First-principles data

When Sc10MgZr5Ru10Ag9 (space group I4) is calculated with DFT (r2SCAN), the shear modulus is 60 GPa and the Young's modulus is 156 GPa.